We ran r2SCAN on a Si vacancy with added 4 H near the interface of SiO2 on Si(001) (model 3) (3.4 Å deep in Si, measured from interface 1) (remark: one site in one model; this method missed its lab check) and found that its bond length Si-H (q = 0) is 1.482 Å, its harmonic Si–H stretching wavenumber in charge state 0 is 2217 cm⁻¹, its anharmonic Si–H stretching frequency, charge state 0 is 2145 cm⁻¹, its harmonic ω(Si-D) at charge state 0 is 1595 cm⁻¹ and its Si-D local vibrational mode (LVM) frequency with anharmonic correction, charge state 0 is 1558 cm⁻¹.

We ran r2SCAN on a Si vacancy with added 2 H near the interface of Si3N4 on Si(001) (3.8 Å deep in Si, measured from interface 1) (remark: one site in one model; this method missed its lab check) and found that its bond length Si-H (q = 0) is 1.479 Å, its harmonic Si–H stretching wavenumber in charge state 0 is 2225 cm⁻¹, its anharmonic Si–H stretching frequency, charge state 0 is 2144 cm⁻¹, its harmonic ω(Si-D) at charge state 0 is 1601 cm⁻¹ and its Si-D local vibrational mode (LVM) frequency with anharmonic correction, charge state 0 is 1559 cm⁻¹.

When a •Si≡C3 center with H added close to the SiO2/4H-SiC{0001} interface (0.8 Å deep in 4H-SiC, interface 1, Si-face (0001) 4H-SiC/SiO2) is calculated with r2SCAN (remark: one site in one model; this method missed its lab check), the bond length Si-H (q = 0) is 1.458 Å, the harmonic Si–H stretching wavenumber in charge state 0 is 2382 cm⁻¹, the anharmonic Si–H stretching frequency, charge state 0 is 2323 cm⁻¹, the harmonic ω(Si-D) at charge state 0 is 1714 cm⁻¹ and the Si-D local vibrational mode (LVM) frequency with anharmonic correction, charge state 0 is 1683 cm⁻¹.

When an undercoordinated Si site (one dangling bond, back bonds to Ge, O and Si) with additional hydrogen near the interface of HfO2/SiO2 on (001)-oriented Si0.5Ge0.5 pseudomorphically strained to Si (d = 0.4 Å from interface 4 into Si0.5Ge0.5, lower Si0.5Ge0.5(001)/SiO2 interface) is calculated with r2SCAN (remark: one site in one model; this method missed its lab check), the bond length Si-H (q = 0) is 1.488 Å, the harmonic Si–H stretching wavenumber in charge state 0 is 2178 cm⁻¹, the anharmonic Si–H stretching frequency, charge state 0 is 2107 cm⁻¹, the harmonic ω(Si-D) at charge state 0 is 1567 cm⁻¹ and the Si-D local vibrational mode (LVM) frequency with anharmonic correction, charge state 0 is 1530 cm⁻¹.

We ran r2SCAN on an N vacancy with added 2 H near the interface of SiO2 on GaN(1-100) (depth in GaN = 0.5 Å, relative to interface 1) (remark: one site in one model; the defect moves or rebonds away from this site; this method missed its lab check) and found that its bond length Si-H (q = +1) is 1.434 Å, its harmonic Si–H stretching wavenumber in charge state +1 is 2545 cm⁻¹, its anharmonic Si–H stretching frequency, charge state +1 is 2500 cm⁻¹, its harmonic ω(Si-D) at charge state +1 is 1831 cm⁻¹ and its Si-D local vibrational mode (LVM) frequency with anharmonic correction, charge state +1 is 1808 cm⁻¹.